First-principles data

[rev-vdW-DF2] Ge2SSe (P21/m), +3.6% biaxial strain in the (001) plane, other dimensions held: energy relative to the unstrained cell = 15.49 meV/atom, mean in-plane stress, positive in tension = 2.892 GPa